First-principles data

C15 ZrV2 (Fd-3m) / r2SCAN / calculated band gap 0.0 eV [expt.: band gap = 0 eV (a metal, no gap)]
Co<sub>4</sub>Ir<sub>5</sub> (Immm) / r2SCAN / log moment slope with log volume 1.29 / hydrostatic bulk modulus 279 GPa
Lu<sub>2</sub>NiGeO<sub>6</sub> (R-3) / r2SCAN+U shifted to the HSE06 gap / refractive index at 589 nm (across c) 2.05 / refractive index at 589 nm (along c) 2.00
Sr<sub>2</sub>Mg<sub>3</sub>Au<sub>2</sub> (C2/m) / r2SCAN / field gradient Vzz (Sr) -4.64 ×10²¹ V/m² / field gradient's asymmetry (Sr) 0.69 / quadrupole coupling size (Sr) 34.2 MHz / highest NQR line (Sr) 5.48 MHz